[WC] Ta5Fe4Co (space group P4/mmm, #123): net magnetic moment = 0.51 μB per atom
[PBEsol] HfFe2Pd9 (space group P4/mmm, #123), +2% biaxial strain parallel to (110): net magnetic moment = 0.72 μB per atom